First-principles data

## cadmium at the (11-21)[1-100] symmetric tilt grain boundary in hcp titanium, one solute atom per 0.74 nm²
r²SCAN results
remark: this method missed its lab check
impurity segregation energy from substitutional solution in bulk titanium, energetically most favourable site (negative if bound): -0.04 eV